Computed values

[r²SCAN] Zr2In5 (P4/mbm, no. 127): elastic constant (C11) = 139 GPa, elastic constant (C12) = 38.8 GPa, elastic constant (C13) = 47.3 GPa, elastic constant (C33) = 162 GPa, elastic constant (C44) = 53.1 GPa, elastic constant (C66) = 39.5 GPa
[r²SCAN] La2NbRh4As3 (P-4m2, no. 115): elastic constant (C11) = 226 GPa, elastic constant (C12) = 94.9 GPa, elastic constant (C13) = 119 GPa, elastic constant (C33) = 214 GPa, elastic constant (C44) = 56.1 GPa, elastic constant (C66) = 72.9 GPa
[r2SCAN+rVV10] C13H15N3O2S (P-1): elastic constant (C24) = 3.7 GPa, elastic constant (C25) = 3.1 GPa, elastic constant (C26) = 3.0 GPa, elastic constant (C34) = 2.7 GPa, elastic constant (C35) = 2.4 GPa, elastic constant (C36) = -0.4 GPa
[r2SCAN+U] anapaite (Ca2Fe(PO4)2·4H2O): elastic constant (C11) = 113 GPa, elastic constant (C12) = 50.6 GPa, elastic constant (C13) = 34.5 GPa, elastic constant (C22) = 134 GPa, elastic constant (C23) = 42.9 GPa, elastic constant (C33) = 140 GPa